FeMgZn (Imma, No. 74) | r2SCAN+SOC | Fe orbital magnetic moment (spin quantization axis along b) 0.069 Bohr magnetons | orbital moment per Fe atom (M ∥ c) 0.064 Bohr magnetons
Ca3Mn2Cu2As4 (P-3m1) | r2SCAN+SOC | orbital moment per Mn atom (M ∥ c) 0.007 Bohr magnetons | m<sub>orb</sub>(Mn) for M ∥ a 0.016 Bohr magnetons